1. ScZnGaAl (space group Pmmm), Hf substituting for Sc, 1 in 8: BEEF-vdW density of states within about 0.4 eV of the Fermi level 0.314 states/eV per atom
2. Nb2FeS6, substitutional Se impurity at the S site (SeS) (site 1 of 3) in a sheet, on 1 of 18 sublattice sites: r2SCAN+rVV10 density of states within about 0.4 eV of the Fermi level 0.197 states/eV per atom, spin polarisation near the Fermi level -17.12 %, net spin moment of the cell 7.415 μB, largest spin moment on one atom 2.539 μB
3. uranium oxysulfide (space group P4/nmm, #129), substitutional Br impurity at the S site (BrS), on 1 of 8 sublattice sites: r²SCAN (remark: doubtful) density of states within about 0.4 eV of the Fermi level 0.583 states/eV per atom, spin polarisation near the Fermi level 94.98 %
4. Sc3Si5 (space group P31m): r2SCAN+D3(BJ) (remark: doubtful: the average over energy may be far from the value at the Fermi level itself, and can even change the other way) density of states within about 0.4 eV of the Fermi level 0.333 states/eV per atom
5. In2Ni4LaCa (space group Pmm2, #25), neutral La vacancy (VLa), simulation box of 32 atoms: LDA density of states within about 0.4 eV of the Fermi level 0.832 states/eV per atom
6. vanadium aluminum carbide MAX phase, substitutional Y impurity at the vanadium site (Y_V), on 1 of 16 sublattice sites: r2SCAN+SOC density of states within about 0.4 eV of the Fermi level 0.529 states/eV per atom
7. aluminum diboride (space group P6/mmm, #191), substitutional Ti impurity at the Al site (TiAl), on 1 of 24 sublattice sites: PBEsol density of states within about 0.4 eV of the Fermi level 0.129 states/eV per atom
8. B2 ruthenium monosilicide, substitutional Ti impurity at the Si site (TiSi), on 1 of 16 sublattice sites: r2SCAN+SOC density of states within about 0.4 eV of the Fermi level 0.149 states/eV per atom